Simulation summary

When NaCs3Fr2H6 [Cm, monoclinic] is calculated with r2SCAN, the lowest optical phonon at the zone centre (negative if imaginary) is -117.9 cm⁻¹, the mean electronic relative permittivity is 3.081 and the long-wavelength refractive index (mean over directions) is 1.755.
We ran PBEsol on Ni2ZrZn [P4/mmm, tetragonal] (constrained to the MgZrNi2 lattice) and found that its lowest optical phonon at the zone centre (negative if imaginary) is 111.3 cm⁻¹.
When ordered Cd0.25Zn0.75S [P-4m2, tetragonal] is calculated with PBEsol, the lowest optical phonon at the zone centre (negative if imaginary) is 55.34 cm⁻¹, the mean electronic relative permittivity is 6.201, the long-wavelength refractive index (mean over directions) is 2.490 and the birefringence (extraordinary less ordinary index) is 0.014.
We ran PBEsol on YTeO [Cmce, orthorhombic] and found that its lowest optical phonon at the zone centre (negative if imaginary) is 42.88 cm⁻¹.